First-principles data

Within hybrid DFT (HSE06), the fluorine interstitial adjacent to the oxygen interstitial in diamond cubic Si (q = 0, S = 1/2, approximate Cs symmetry) (remark: this charge is never the stable one) is found to have a combined contribution of all fluorine atoms to the net spin magnetisation of 0.03 electrons, a combined contribution of all oxygen atoms to the net spin magnetisation of 0.01 electrons and a combined contribution of all silicon atoms to the net spin magnetisation of 0.96 electrons.
The fluorine interstitial in α-quartz SiO2 (P3_221) (q = 0, S = 1/2, approximately C1 symmetry) was studied in DD-PBE0 on HSE06 geometries, where its combined contribution of all fluorine atoms to the net spin magnetisation equals 0.00 electrons, its combined contribution of all oxygen atoms to the net spin magnetisation equals 1.01 electrons and its combined contribution of all silicon atoms to the net spin magnetisation equals -0.01 electrons.